Calculated properties

Within r2SCAN, Hf2Zr4Al3N3 (C2/c) is found to have an enthalpy of formation of -1.19 eV atom⁻¹.
Within r2SCAN, NaMn5Se8 (Cm) is found to have an enthalpy of formation of -0.82 eV atom⁻¹.
Within r2SCAN, Y2Ag (P4/mmm) is found to have an enthalpy of formation of -0.19 eV atom⁻¹.
Ta4MnSi (P4/mcc) was studied in r2SCAN, where its enthalpy of formation equals -0.27 eV atom⁻¹.
NaSbI4 (C2/m) was studied in r2SCAN+rVV10, where its enthalpy of formation equals -0.71 eV atom⁻¹.
Ag3OsBr9 (Cc) was studied in r2SCAN+rVV10, where its enthalpy of formation equals -0.27 eV atom⁻¹.
MgNiRh4In2 (P4/mmm) was studied in r2SCAN, where its enthalpy of formation equals -0.40 eV atom⁻¹.
Sc2Rh3Al9 (C2/c) was studied in r2SCAN, where its enthalpy of formation equals -0.86 eV atom⁻¹.
CoCu2 (Cmcm) was studied in r2SCAN, where its enthalpy of formation equals 0.11 eV atom⁻¹.
Within r2SCAN, Sc2ZrCo (Imm2) is found to have an enthalpy of formation of -0.11 eV atom⁻¹.
Within r2SCAN+rVV10, C14H11NO4S (P-1) is found to have an enthalpy of formation of -0.18 eV atom⁻¹.
Within r2SCAN, La2Cu3Ag (Fmmm) is found to have an enthalpy of formation of -0.20 eV atom⁻¹.
Y6PtTe3S2 (C2/m) was studied in r2SCAN+rVV10, where its enthalpy of formation equals -1.79 eV atom⁻¹.
Within r2SCAN, Rb2Zn3F8 (C2/m) is found to have an enthalpy of formation of -2.72 eV atom⁻¹.
NiSi(BO3)2 (R-3) was studied in r2SCAN+U, where its enthalpy of formation equals -2.47 eV atom⁻¹.
Within r2SCAN+rVV10, LaY2Se4 (Cmcm) is found to have an enthalpy of formation of -2.24 eV atom⁻¹.
Within r2SCAN, strontium tellurate (SrTeO4) (I41/a) is found to have an enthalpy of formation of -1.91 eV atom⁻¹.
C6H7AgN2O2S (P21/c) was studied in r2SCAN+rVV10, where its enthalpy of formation equals -0.19 eV atom⁻¹.
TlSr2CaCu2O7 (P4/mmm) was studied in r2SCAN, where its enthalpy of formation equals -1.88 eV atom⁻¹.
Within r2SCAN, RhInGa3 (P1) is found to have an enthalpy of formation of -0.30 eV atom⁻¹.
Within r2SCAN, PrCo2Ga8 (Pbam) is found to have an enthalpy of formation of -0.34 eV atom⁻¹.
Within r2SCAN, CaAg2MgCl6 (R3) is found to have an enthalpy of formation of -1.71 eV atom⁻¹.
LaSeS (I4/mmm) was studied in r2SCAN, where its enthalpy of formation equals -2.05 eV atom⁻¹.
Within r2SCAN, MgMn2RuC (P4/mmm) is found to have an enthalpy of formation of -0.12 eV atom⁻¹.
Fr2Pd3Po4 (Fmmm) was studied in r2SCAN+rVV10, where its enthalpy of formation equals -0.55 eV atom⁻¹.
Ti5Si2Te (I4/mcm) was studied in r2SCAN, where its enthalpy of formation equals -0.77 eV atom⁻¹.
MoCrNi2 (P4/mmm) was studied in r2SCAN, where its enthalpy of formation equals 0.07 eV atom⁻¹.
Within r2SCAN, Gd5As2O10Cl (C2/m) is found to have an enthalpy of formation of -3.07 eV atom⁻¹.
C16H15AgClN3 (P-1) was studied in r2SCAN+rVV10, where its enthalpy of formation equals 0.01 eV atom⁻¹.
YPdSi3 (I4mm) was studied in r2SCAN, where its enthalpy of formation equals -0.61 eV atom⁻¹.
K3NdSm2Te6 (C2/m) was studied in r2SCAN+rVV10, where its enthalpy of formation equals -1.67 eV atom⁻¹.
Within r2SCAN, Ag3Ga2Al2 (C2/m) is found to have an enthalpy of formation of 0.04 eV atom⁻¹.